Simulation summary

| Compound | Space group | Theory | Result |
|---|---|---|---|
| thallium monosulfide | R3̄m | r2SCAN+rVV10 | plasma frequency 1.17 eV; rms Fermi velocity 4.32 ×10⁵ m/s; resistivity times mean free path 167 ×10⁻¹⁶ Ω m²; lowest plasma frequency 0.85 eV; highest plasma frequency 1.63 eV; resistivity times mean free path along best axis 89.6 ×10⁻¹⁶ Ω m² |
| MgBiO₃ | Pnma | DFT (r2SCAN) | plasma frequency 1.49 eV; rms Fermi velocity 2.19 ×10⁵ m/s; resistivity times mean free path 52.0 ×10⁻¹⁶ Ω m²; lowest plasma frequency 0.73 eV; highest plasma frequency 2.15 eV; resistivity times mean free path along best axis 26.3 ×10⁻¹⁶ Ω m² |
| ordered Mg₀.₂Zn₀.₈Cu | P4/mmm | DFT (r2SCAN) | plasma frequency 8.77 eV; rms Fermi velocity 12.5 ×10⁵ m/s; resistivity times mean free path 8.13 ×10⁻¹⁶ Ω m²; lowest plasma frequency 8.04 eV; highest plasma frequency 9.11 eV; resistivity times mean free path along best axis 7.51 ×10⁻¹⁶ Ω m² |
| Ho2BiO2 | I4/mmm | DFT (r2SCAN) | plasma frequency 4.88 eV; rms Fermi velocity 12.6 ×10⁵ m/s; resistivity times mean free path 26.0 ×10⁻¹⁶ Ω m²; lowest plasma frequency 0.28 eV; highest plasma frequency 5.98 eV; resistivity times mean free path along best axis 17.3 ×10⁻¹⁶ Ω m² |
| Co₄MgSc₅ | P4/mmm | DFT (r2SCAN) | plasma frequency 3.79 eV; rms Fermi velocity 5.13 ×10⁵ m/s; resistivity times mean free path 19.7 ×10⁻¹⁶ Ω m²; lowest plasma frequency 3.39 eV; highest plasma frequency 3.97 eV; resistivity times mean free path along best axis 16.7 ×10⁻¹⁶ Ω m² |
| Y2RuAg2 | I4/mmm | DFT (r2SCAN) | plasma frequency 3.65 eV; rms Fermi velocity 5.19 ×10⁵ m/s; resistivity times mean free path 20.8 ×10⁻¹⁶ Ω m²; lowest plasma frequency 3.34 eV; highest plasma frequency 4.20 eV; resistivity times mean free path along best axis 19.3 ×10⁻¹⁶ Ω m² |
| CaAg2In5 | Immm | DFT (r2SCAN) | plasma frequency 5.20 eV; rms Fermi velocity 8.99 ×10⁵ m/s; resistivity times mean free path 17.1 ×10⁻¹⁶ Ω m²; lowest plasma frequency 4.60 eV; highest plasma frequency 5.93 eV; resistivity times mean free path along best axis 13.3 ×10⁻¹⁶ Ω m² |
| YbZn13 | Fm-3c | DFT (r2SCAN) | plasma frequency 3.56 eV; rms Fermi velocity 6.61 ×10⁵ m/s; resistivity times mean free path 27.6 ×10⁻¹⁶ Ω m² |
| HfAg₃Cl₈ | C222 | r2SCAN+rVV10 | plasma frequency 1.65 eV; rms Fermi velocity 2.61 ×10⁵ m/s; resistivity times mean free path 57.9 ×10⁻¹⁶ Ω m²; lowest plasma frequency 0.13 eV; highest plasma frequency 2.07 eV; resistivity times mean free path along best axis 33.2 ×10⁻¹⁶ Ω m² |
| AlZn₂Au₂ | Pmmn | DFT (r2SCAN) | plasma frequency 7.69 eV; rms Fermi velocity 11.7 ×10⁵ m/s; resistivity times mean free path 10.1 ×10⁻¹⁶ Ω m²; lowest plasma frequency 6.22 eV; highest plasma frequency 8.40 eV; resistivity times mean free path along best axis 8.52 ×10⁻¹⁶ Ω m² |
| Y6Sn2AsTe3 | C2/m | r2SCAN+rVV10 | plasma frequency 2.92 eV; rms Fermi velocity 6.60 ×10⁵ m/s; resistivity times mean free path 39.0 ×10⁻¹⁶ Ω m²; lowest plasma frequency 2.68 eV; highest plasma frequency 3.09 eV; resistivity times mean free path along best axis 33.9 ×10⁻¹⁶ Ω m² |
| K2GdIrO6 | Fm-3m | DFT (r2SCAN) | plasma frequency 1.93 eV; rms Fermi velocity 2.15 ×10⁵ m/s; resistivity times mean free path 30.0 ×10⁻¹⁶ Ω m²; spin polarisation of current -76 % |
| CeCoGe2 | Cmcm | DFT (r2SCAN) | plasma frequency 1.70 eV; rms Fermi velocity 1.52 ×10⁵ m/s; resistivity times mean free path 31.0 ×10⁻¹⁶ Ω m²; lowest plasma frequency 1.34 eV; highest plasma frequency 1.99 eV; resistivity times mean free path along best axis 23.8 ×10⁻¹⁶ Ω m² |
| InZn₈ | I4/mmm | DFT (r2SCAN) | plasma frequency 10.92 eV; rms Fermi velocity 15.6 ×10⁵ m/s; resistivity times mean free path 6.69 ×10⁻¹⁶ Ω m²; lowest plasma frequency 10.83 eV; highest plasma frequency 11.09 eV; resistivity times mean free path along best axis 6.53 ×10⁻¹⁶ Ω m² |
| RhCoHf₂ | Fm3̄m | DFT (r2SCAN) | plasma frequency 3.64 eV; rms Fermi velocity 4.10 ×10⁵ m/s; resistivity times mean free path 16.4 ×10⁻¹⁶ Ω m² |
| GeI₃Br₄ | Amm2 | r2SCAN+rVV10 | plasma frequency 2.52 eV; rms Fermi velocity 12.2 ×10⁵ m/s; resistivity times mean free path 93.8 ×10⁻¹⁶ Ω m²; lowest plasma frequency 0.04 eV; highest plasma frequency 4.36 eV; resistivity times mean free path along best axis 31.4 ×10⁻¹⁶ Ω m² |
| PtRu₂ | P3̄m1 | DFT (r2SCAN) | plasma frequency 8.14 eV; rms Fermi velocity 6.07 ×10⁵ m/s; resistivity times mean free path 4.72 ×10⁻¹⁶ Ω m²; lowest plasma frequency 6.12 eV; highest plasma frequency 8.98 eV; resistivity times mean free path along best axis 3.88 ×10⁻¹⁶ Ω m² |
| SnAg₃F₈ | C222 | DFT (r2SCAN) | plasma frequency 0.58 eV; rms Fermi velocity 0.73 ×10⁵ m/s; resistivity times mean free path 143 ×10⁻¹⁶ Ω m²; lowest plasma frequency 0.19 eV; highest plasma frequency 0.78 eV; resistivity times mean free path along best axis 88.2 ×10⁻¹⁶ Ω m² |
| Co₇Hf₄Si₆ | Im3̄m | DFT (r2SCAN) | plasma frequency 1.43 eV; rms Fermi velocity 1.76 ×10⁵ m/s; resistivity times mean free path 44.5 ×10⁻¹⁶ Ω m²; spin polarisation of current 81 % |
| Cu₃BaTe₃ | P6₃/m | r2SCAN+rVV10 | plasma frequency 1.94 eV; rms Fermi velocity 2.77 ×10⁵ m/s; resistivity times mean free path 39.0 ×10⁻¹⁶ Ω m²; lowest plasma frequency 1.55 eV; highest plasma frequency 2.55 eV; resistivity times mean free path along best axis 23.0 ×10⁻¹⁶ Ω m² |
| Pd3Sn2Te2 | P21/c | DFT (r2SCAN) | plasma frequency 2.83 eV; rms Fermi velocity 4.40 ×10⁵ m/s; resistivity times mean free path 29.5 ×10⁻¹⁶ Ω m²; lowest plasma frequency 2.39 eV; highest plasma frequency 3.13 eV; resistivity times mean free path along best axis 25.7 ×10⁻¹⁶ Ω m² |
| Ca6Pd5In | Immm | DFT (r2SCAN) | plasma frequency 4.15 eV; rms Fermi velocity 5.40 ×10⁵ m/s; resistivity times mean free path 17.1 ×10⁻¹⁶ Ω m²; lowest plasma frequency 4.02 eV; highest plasma frequency 4.33 eV; resistivity times mean free path along best axis 16.2 ×10⁻¹⁶ Ω m² |
| MoSc₂C₃ | Pbam | DFT (r2SCAN) | plasma frequency 2.66 eV; rms Fermi velocity 3.04 ×10⁵ m/s; resistivity times mean free path 22.9 ×10⁻¹⁶ Ω m²; lowest plasma frequency 1.70 eV; highest plasma frequency 3.30 eV; resistivity times mean free path along best axis 15.4 ×10⁻¹⁶ Ω m² |
| Ni3Sn | Pmmn | DFT (r2SCAN) | plasma frequency 4.51 eV; rms Fermi velocity 4.14 ×10⁵ m/s; resistivity times mean free path 10.4 ×10⁻¹⁶ Ω m²; lowest plasma frequency 4.07 eV; highest plasma frequency 4.82 eV; resistivity times mean free path along best axis 8.94 ×10⁻¹⁶ Ω m² |
| Al₃Ni₄Ge | R3 | DFT (r2SCAN) | plasma frequency 4.09 eV; rms Fermi velocity 5.69 ×10⁵ m/s; resistivity times mean free path 17.3 ×10⁻¹⁶ Ω m²; lowest plasma frequency 4.02 eV; highest plasma frequency 4.23 eV; resistivity times mean free path along best axis 16.0 ×10⁻¹⁶ Ω m² |
| Cu3Si | Cmmm | DFT (r2SCAN) | plasma frequency 7.88 eV; rms Fermi velocity 10.1 ×10⁵ m/s; resistivity times mean free path 8.35 ×10⁻¹⁶ Ω m²; lowest plasma frequency 7.36 eV; highest plasma frequency 8.41 eV; resistivity times mean free path along best axis 7.48 ×10⁻¹⁶ Ω m² |
| CaTeSe₂ | P4/mmm | r2SCAN+rVV10 | plasma frequency 7.79 eV; rms Fermi velocity 15.1 ×10⁵ m/s; resistivity times mean free path 12.3 ×10⁻¹⁶ Ω m²; lowest plasma frequency 7.60 eV; highest plasma frequency 7.88 eV; resistivity times mean free path along best axis 12.3 ×10⁻¹⁶ Ω m² |
| PdSc₂Ge₃ | Cm | DFT (r2SCAN) | plasma frequency 3.48 eV; rms Fermi velocity 3.92 ×10⁵ m/s; resistivity times mean free path 17.1 ×10⁻¹⁶ Ω m²; lowest plasma frequency 3.21 eV; highest plasma frequency 3.75 eV; resistivity times mean free path along best axis 15.6 ×10⁻¹⁶ Ω m² |
| GaZnZr₂ | P4/mmm | DFT (r2SCAN) | plasma frequency 3.85 eV; rms Fermi velocity 3.59 ×10⁵ m/s; resistivity times mean free path 13.2 ×10⁻¹⁶ Ω m²; lowest plasma frequency 2.81 eV; highest plasma frequency 4.27 eV; resistivity times mean free path along best axis 10.8 ×10⁻¹⁶ Ω m² |
| AuPtSr₂N | P4/mmm | DFT (r2SCAN) | plasma frequency 4.29 eV; rms Fermi velocity 6.12 ×10⁵ m/s; resistivity times mean free path 17.2 ×10⁻¹⁶ Ω m²; lowest plasma frequency 3.47 eV; highest plasma frequency 5.58 eV; resistivity times mean free path along best axis 9.89 ×10⁻¹⁶ Ω m² |
| GaZnPt₆ | P4/mmm | DFT (r2SCAN) | plasma frequency 5.47 eV; rms Fermi velocity 4.73 ×10⁵ m/s; resistivity times mean free path 8.43 ×10⁻¹⁶ Ω m²; lowest plasma frequency 5.35 eV; highest plasma frequency 5.53 eV; resistivity times mean free path along best axis 8.23 ×10⁻¹⁶ Ω m² |
| In₁₂Pd₆Ba | R3̄m | DFT (r2SCAN) | plasma frequency 3.49 eV; rms Fermi velocity 4.82 ×10⁵ m/s; resistivity times mean free path 22.2 ×10⁻¹⁶ Ω m²; lowest plasma frequency 3.30 eV; highest plasma frequency 3.58 eV; resistivity times mean free path along best axis 21.5 ×10⁻¹⁶ Ω m² |